First-principles data

We ran r2SCANh on Rb2CrO3 (Pbcn) and found that its r2SCANh band gap is 2.77 eV and its difference between the direct and fundamental band gaps (r2SCANh) is 0.00 eV.

When bismuth oxysulfide (Bi₂O₂S) (Pnma) is calculated with r2SCANh, the r2SCANh band gap is 1.69 eV.

When CuAlGeS4 (Imma) is calculated with r2SCANh, the r2SCANh band gap is 0.98 eV.

We ran r2SCANh on MnCuK₂F₆ (I4/mmm) and found that its r2SCANh band gap is 1.43 eV and its difference between the direct and fundamental band gaps (r2SCANh) is 0.24 eV.

We ran r2SCANh on CoMnO3 (R-3) and found that its r2SCANh band gap is 1.66 eV and its difference between the direct and fundamental band gaps (r2SCANh) is 0.03 eV.

When ferroferric oxide (Fe₃O₄) (Imma) is calculated with r2SCANh, the r2SCANh band gap is 0.27 eV and the difference between the direct and fundamental band gaps (r2SCANh) is 0.16 eV.